Relaxed structures from a DFT study of a Si vacancy near the interface of SiO2 on 4H-SiC(1-100)

They can include metastable forms and reference structures, such as a clean host or a free molecule. Learned potentials proposed many of the starting structures, and made any amorphous part.

A periodic cell (C160H8O138Si223, charge -1, net moment 3 μB), relaxed in HSE06:
529
Lattice="12.3112 10.0772 0 -12.3112 10.0772 0 -0.1149 0.7693 25.09" pbc="T T T"
Si -4.682 5.164 0.2
Si 4.529 5.284 0.186
C -4.542 7.061 0.211
C 7.77 7.07 0.211
C -7.694 7.187 0.166
C 4.61 7.198 0.165
H -9.26 10.03 0.197
H 3.043 10.03 0.191
Si -4.683 15.238 0.204
Si 4.535 15.358 0.185
Si 1.481 5.295 0.331
C 1.495 7.185 0.254
Si 1.487 15.372 0.332
C 1.501 17.262 0.256
Si -1.559 5.136 0.368
C -1.563 7.02 0.38
Si -1.555 15.223 0.369
C -1.56 17.116 0.379
Si 3.033 2.783 1.135
C -3.156 4.534 1.145
Si -9.238 7.766 1.144
Si -6.125 7.78 1.078
Si 3.061 7.764 1.143
Si 6.171 7.767 1.067
C -6.225 9.617 1.125
C -2.995 9.591 1.117
Si -6.213 12.759 1.147
Si 3.031 12.862 1.136
C -3.147 14.621 1.138
C 6.08 14.649 1.064
C -6.243 14.663 1.057
Si -0.011 2.647 1.177
Si -3.122 2.694 1.245
C -0.006 4.531 1.19
C 3.036 4.68 1.195
Si -3.1 7.758 1.214
Si -0.033 7.763 1.195
Si 9.221 7.752 1.213
C -9.263 9.632 1.221
C -0.065 9.641 1.211
C 3.052 9.631 1.213
C 9.198 9.649 1.2
C 6.175 9.652 1.177
Si -0.014 12.723 1.177
Si -3.124 12.756 1.238
Si 6.102 12.768 1.154
C -0.003 14.613 1.189
C 3.042 14.754 1.196
Si -0.022 17.837 1.196
C -0.072 19.715 1.213
C 1.532 2.086 2.043
Si -7.69 10.281 2.04
Si 4.599 10.279 2.035
C -7.763 12.18 2.013
C 1.537 12.164 2.044
C 4.556 12.177 2.015
C -1.564 2.077 2.086
Si -10.803 10.271 2.056
Si -1.601 10.262 2.113
Si 1.504 10.271 2.053
Si 7.67 10.264 2.105
Si 10.729 10.261 2.111
C -1.56 12.156 2.086
C 7.637 12.158 2.082
C -4.684 12.319 2.07
Si -6.195 5.218 2.884
Si -3.128 5.212 2.926
Si 6.117 5.212 2.88
C -6.158 7.108 2.865
C 3.058 7.139 2.929
C 6.153 7.116 2.864
Si -3.13 15.282 2.923
C 3.061 17.214 2.931
Si -0.025 5.201 2.958
Si 3.05 5.251 2.957
C -3.098 7.099 2.959
C -0.022 7.1 2.953
Si -0.024 15.277 2.958
Si 3.052 15.329 2.958
C -3.099 17.183 2.961
C -0.02 17.178 2.954
Si -1.565 2.703 3.843
Si 1.518 2.706 3.822
C -4.663 4.588 3.81
C -1.58 4.588 3.825
C 1.515 4.596 3.849
C 4.588 4.602 3.812
Si -1.565 7.734 3.84
Si 1.515 7.747 3.829
Si 7.668 7.732 3.82
Si -7.697 7.756 3.787
Si -4.642 7.751 3.799
Si 4.609 7.751 3.789
C -10.808 9.635 3.833
C -7.717 9.64 3.817
C 1.506 9.635 3.831
C 4.6 9.64 3.814
Si -7.734 12.786 3.799
Si -4.659 12.765 3.831
Si -1.57 12.779 3.839
Si 1.516 12.783 3.823
Si 4.574 12.786 3.804
Si 7.655 12.782 3.837
C -4.664 14.676 3.818
C -1.579 14.668 3.824
C 1.517 14.673 3.85
C 4.59 14.674 3.813
Si -1.559 17.806 3.844
Si 1.52 17.824 3.83
C -1.566 9.619 3.865
C 7.673 9.621 3.859
C 10.74 9.619 3.866
C -4.638 9.581 3.961
Si -0.026 0.183 4.728
C -0.026 2.081 4.716
Si -9.256 10.261 4.702
Si -6.174 10.268 4.682
Si -3.112 10.262 4.713
Si -0.03 10.261 4.724
Si 3.051 10.261 4.703
Si 6.128 10.263 4.713
Si 9.207 10.258 4.74
C -9.264 12.158 4.704
C -6.201 12.159 4.696
C -3.105 12.158 4.722
C -0.025 12.159 4.715
C 3.048 12.156 4.705
C 6.115 12.155 4.696
C 9.204 12.154 4.723
Si -4.65 5.227 5.588
Si -1.573 5.226 5.598
Si 1.508 5.227 5.619
Si 4.592 5.226 5.584
C -7.71 7.123 5.577
C -4.641 7.109 5.593
C -1.563 7.115 5.614
C 1.514 7.121 5.613
C 4.601 7.124 5.578
C 7.67 7.12 5.599
Si -4.651 15.304 5.589
Si -1.574 15.301 5.598
Si 1.508 15.304 5.62
Si 4.592 15.306 5.585
C -1.563 17.192 5.617
C 1.514 17.198 5.614
Si -0.034 2.707 6.484
C -3.104 4.592 6.484
C -0.042 4.596 6.5
C 3.054 4.596 6.497
Si -9.248 7.743 6.482
Si -3.106 7.748 6.484
Si -0.031 7.743 6.502
Si 3.06 7.741 6.483
Si 6.135 7.745 6.475
Si -6.172 7.751 6.467
C -9.265 9.631 6.483
C -6.184 9.636 6.481
C -3.089 9.635 6.506
C -0.027 9.631 6.501
C 3.049 9.63 6.482
C 6.133 9.632 6.485
C 9.215 9.631 6.509
Si -9.267 12.782 6.47
Si -6.187 12.778 6.454
Si -3.101 12.78 6.487
Si -0.035 12.783 6.483
Si 3.043 12.783 6.471
Si 6.125 12.781 6.459
Si 9.211 12.783 6.492
C -6.19 14.669 6.468
C -3.105 14.672 6.485
C -0.041 14.674 6.5
C 3.054 14.673 6.497
C 6.121 14.666 6.467
Si -3.102 17.82 6.492
Si -0.029 17.819 6.504
C -0.03 19.707 6.502
C -7.724 12.155 7.327
C 4.589 12.154 7.326
C -1.56 2.087 7.397
C 1.497 2.079 7.357
Si -10.803 10.262 7.374
Si -7.72 10.26 7.35
Si -4.638 10.262 7.358
Si -1.559 10.266 7.393
Si 1.507 10.262 7.373
Si 4.59 10.26 7.353
Si 7.673 10.264 7.37
Si 10.753 10.266 7.396
C -4.647 12.157 7.35
C -1.559 12.166 7.397
C 1.498 12.157 7.357
C 7.665 12.156 7.353
C -6.167 7.118 8.241
C 6.144 7.117 8.245
Si -6.189 15.301 8.23
Si 6.123 15.304 8.229
Si -3.102 5.23 8.258
Si -0.05 5.227 8.279
Si 3.054 5.223 8.279
C -3.099 7.122 8.266
C -0.037 7.119 8.289
C 3.062 7.117 8.271
Si -3.102 15.305 8.259
Si -0.05 15.303 8.279
Si 3.054 15.301 8.279
C -3.1 17.198 8.27
C -0.038 17.196 8.29
C 3.062 17.195 8.271
Si 1.487 2.697 9.121
C -4.655 4.596 9.092
C 1.488 4.588 9.147
Si -7.687 7.733 9.137
Si 1.513 7.743 9.15
Si 4.622 7.732 9.139
Si 7.675 7.748 9.148
Si -4.636 7.75 9.143
C -7.716 9.616 9.12
C -4.629 9.635 9.138
C 4.597 9.616 9.12
C 7.682 9.634 9.143
Si -7.718 12.781 9.073
Si -4.647 12.784 9.112
Si 1.486 12.774 9.122
Si 4.593 12.783 9.074
Si 7.664 12.786 9.116
C -4.655 14.672 9.093
C 1.489 14.665 9.147
Si -1.559 2.714 9.181
C -1.584 4.605 9.209
C 4.608 4.594 9.165
Si -1.581 7.75 9.179
C -10.81 9.63 9.155
C -1.551 9.639 9.176
C 1.502 9.63 9.154
C 10.758 9.638 9.175
Si -1.559 12.79 9.18
C -1.584 14.683 9.21
C 4.609 14.672 9.164
Si -1.58 17.825 9.182
Si 1.514 17.82 9.15
C -9.259 12.123 9.905
C -6.202 12.147 9.95
C 3.053 12.123 9.905
Si -9.25 10.227 10.002
Si 3.061 10.227 10.002
Si -6.181 10.264 9.982
Si -3.094 10.275 10.037
Si 6.129 10.265 9.985
Si 9.217 10.275 10.04
C 6.11 12.147 9.951
C -3.115 12.158 10.014
C 9.196 12.158 10.015
C -0.015 2.097 10.104
Si -0.022 10.27 10.081
C -0.014 12.175 10.104
Si -0.022 20.348 10.081
Si -4.663 5.236 10.835
Si -4.663 15.311 10.835
Si 1.48 5.235 10.911
C -7.645 7.114 10.925
C -4.631 7.135 10.93
C 1.517 7.126 10.928
C 4.666 7.114 10.926
C 7.68 7.134 10.932
Si 1.48 15.312 10.911
C 1.517 17.203 10.929
Si 4.648 5.22 10.972
Si -1.596 5.258 11.012
C -1.602 7.151 10.989
Si -1.596 15.334 11.013
Si 4.648 15.298 10.971
C -1.602 17.228 10.99
Si -9.277 12.776 11.599
Si 3.035 12.777 11.599
C 3.032 4.587 11.733
Si -6.243 12.753 11.698
Si 6.068 12.754 11.699
C 3.033 14.664 11.733
C -3.193 4.566 11.776
Si 3.11 7.696 11.766
Si -6.135 7.807 11.822
Si -0.032 7.761 11.803
Si 6.176 7.807 11.824
C -9.237 9.568 11.786
C 3.075 9.569 11.786
C -6.172 9.68 11.75
C -3.089 9.698 11.829
C 6.139 9.68 11.752
C 9.222 9.698 11.831
Si -3.103 12.764 11.781
Si 9.209 12.764 11.783
C -6.104 14.626 11.845
C -3.193 14.643 11.777
C 6.207 14.627 11.845
Si -0.031 17.838 11.803
Si 3.111 17.773 11.765
Si -0.013 2.752 11.915
C -0.048 4.648 11.921
Si -3.139 7.822 11.864
C -0.018 9.626 11.881
Si -0.014 12.829 11.915
C -0.047 14.725 11.922
Si -3.138 17.898 11.866
C -0.019 19.703 11.88
C 1.614 2.052 12.644
Si -7.718 10.281 12.637
Si 4.592 10.282 12.638
C 1.615 12.129 12.644
C -7.797 12.171 12.578
C -4.708 12.201 12.623
C 4.515 12.171 12.578
C 7.603 12.201 12.624
C -1.577 2.088 12.705
Si -10.74 10.223 12.68
Si 1.571 10.223 12.681
Si -4.662 10.335 12.656
Si 7.649 10.335 12.658
C -1.577 12.166 12.704
Si -1.55 10.294 12.783
Si 10.762 10.294 12.784
O -3.618 4.943 13.129
O -3.618 15.02 13.13
O 3.279 6.924 13.219
O 3.28 17.001 13.218
O -0.079 7.1 13.303
O -0.078 17.177 13.304
Si 2.984 5.335 13.434
Si 2.985 15.412 13.434
O -5.925 7.51 13.452
O 6.385 7.511 13.453
O -3.341 7.571 13.497
Si -5.159 14.523 13.503
Si 7.153 14.524 13.503
O -3.342 17.649 13.498
Si 0.078 5.506 13.607
Si 0.079 15.583 13.608
H -1.644 2.479 13.729
H -1.645 12.556 13.728
O 2.121 2.527 13.924
O 2.121 12.604 13.924
O -4.997 12.913 13.862
O 7.314 12.913 13.862
H -7.678 9.833 14.044
H 4.633 9.834 14.045
Si -8.551 12.858 14.108
Si 3.76 12.858 14.109
O 1.561 5.249 14.18
O -10.579 9.721 14.213
O -4.702 9.733 14.173
O 1.735 9.721 14.214
O 7.609 9.733 14.174
O 1.562 15.326 14.18
O 3.995 4.405 14.31
Si -4.654 8.107 14.322
Si 7.656 8.107 14.323
O 3.996 14.482 14.311
O -1.489 9.838 14.36
O 10.822 9.837 14.36
O -5.681 5.119 14.84
O -0.918 5.09 14.807
O -5.684 15.196 14.838
O -0.917 15.17 14.809
O -8.118 12.169 15.477
O 4.19 12.169 15.478
O 2.796 7.748 15.742
Si 1.767 9.008 15.658
O 2.795 17.825 15.74
Si 1.767 19.085 15.657
O -4.651 7.837 15.917
O 7.658 7.837 15.918
Si -1.121 9.424 15.886
Si -1.122 19.499 15.886
O 0.241 8.538 15.954
O 0.24 18.615 15.954
Si -0.966 4.684 16.37
Si -0.964 14.764 16.372
Si -6.202 15.243 16.363
Si 6.109 15.243 16.363
O -1.283 3.1 16.455
O -7.232 6.415 16.45
O 5.081 6.417 16.452
O -1.28 13.179 16.456
O -2.35 8.689 16.603
O -2.35 18.762 16.602
O -10.018 10.102 16.742
O 2.294 10.102 16.743
Si -8.32 7.532 16.825
Si 3.993 7.533 16.827
O -0.791 10.706 16.791
O 11.516 10.703 16.794
Si -8.109 12.921 16.909
Si 4.203 12.921 16.91
O -6.824 13.871 16.948
O 5.49 13.869 16.946
O 2.959 3.855 17.105
O 0.457 4.928 17.14
O -2.176 5.448 17.098
O -7.679 9.029 17.079
O 4.633 9.03 17.081
O 2.962 13.935 17.109
O 0.46 15.008 17.142
O -2.173 15.528 17.101
O -4.878 5.272 17.231
Si -3.801 8.361 17.233
Si 8.51 8.359 17.233
O -4.875 15.348 17.226
Si -0.61 2.039 17.472
Si -0.607 12.117 17.472
O 0.938 2.427 17.716
Si -8.71 10.152 17.708
Si 3.602 10.153 17.709
O 0.942 12.506 17.715
Si 1.537 3.927 17.845
Si 1.539 14.006 17.847
O -8.118 11.649 17.916
O 4.194 11.649 17.917
Si -3.515 5.534 18.002
O -4.527 9.641 17.967
O 7.786 9.641 17.966
Si -3.514 15.609 18.002
O 3.265 7.116 18.216
O 3.263 17.193 18.214
O -3.637 7.142 18.323
O -3.64 17.218 18.324
O -1.273 2.145 18.931
O -1.269 12.224 18.931
O -3.446 4.367 19.142
O -3.448 14.444 19.141
O -9.107 9.604 19.179
O 3.204 9.606 19.181
O 1.81 4.334 19.38
O 1.811 14.411 19.383
Si -4.3 10.207 19.508
Si 8.014 10.207 19.506
Si -8.969 8.027 19.553
Si 3.34 8.029 19.555
O -2.73 9.796 19.644
O 9.583 9.793 19.643
O -4.431 11.868 19.784
O 7.883 11.868 19.783
O -7.493 7.777 20.144
O 4.815 7.781 20.151
Si -3.767 13.335 20.316
Si 8.545 13.337 20.315
O -0.612 8.182 20.363
O -0.611 18.259 20.372
Si -1.036 2.178 20.533
O 2.082 7.635 20.458
O -5.309 9.318 20.469
O 7.003 9.322 20.468
Si -1.036 12.254 20.535
O 2.084 17.712 20.456
Si -1.644 9.388 20.765
Si -1.642 19.465 20.766
Si 1.206 4.354 20.88
Si 1.207 14.429 20.883
O 0.188 3.105 21.013
O -0.785 10.738 21.05
O 0.189 13.182 21.015
O -2.414 2.811 21.086
O 0.402 5.758 21.052
Si 0.618 7.366 21.077
Si -6.21 8.073 21.078
Si 6.103 8.077 21.077
O 11.523 10.74 21.055
O -2.414 12.889 21.084
O 0.407 15.835 21.06
Si 0.624 17.443 21.082
O -5.385 6.683 21.252
O 6.926 6.688 21.255
O -4.536 14.274 21.43
O 7.774 14.27 21.432
O 2.427 4.157 21.956
O -2.629 8.973 21.964
O 9.679 8.98 21.965
O 2.43 14.227 21.959
Si -4.518 5.654 22.175
Si -4.518 15.733 22.174
O -3.08 6.432 22.358
O -3.078 16.512 22.354
O -6.839 8.346 22.529
O 5.479 8.363 22.531
O 0.638 7.907 22.583
O 0.651 17.987 22.586
Si -2.941 7.892 23.09
O 2.937 8.985 23.139
Si -2.937 17.969 23.087
O -9.363 9 23.15
Si 2.736 4.516 23.508
Si 2.743 14.588 23.509
Si 4.473 8.94 23.632
Si -7.82 8.954 23.64
O -4.995 5.462 23.723
Si 1.407 8.802 23.667
O -11.549 10.305 23.706
O 0.764 10.307 23.705
O -7.306 10.506 23.74
O -4.996 15.554 23.722
Si 1.422 18.881 23.67
O 4.082 5.43 23.765
O 4.974 10.5 23.757
O 4.095 15.49 23.767
O 1.451 5.426 23.921
O -4.316 8.228 23.924
O 8.003 8.237 23.927
O 10.494 10.946 23.917
O -4.65 10.99 23.868
O -1.81 10.973 23.886
O 7.652 10.976 23.884
O 1.462 15.502 23.922
H -1.611 15.585 24.046
H -1.624 5.476 24.05
O -1.665 8.104 24.066
O -1.662 18.192 24.064
Si -0.328 1.037 24.59
O 2.852 3.271 24.578
Si -0.337 11.118 24.584
Si -6.105 11.204 24.596
Si 6.178 11.195 24.578
Si -3.24 11.287 24.628
Si 9.073 11.282 24.628
O 2.859 13.341 24.58
O -0.094 2.653 24.788
O -0.082 12.734 24.788
O -6.35 12.812 24.755
O 5.965 12.801 24.767
O -3.21 12.91 24.824
O 9.083 12.901 24.835
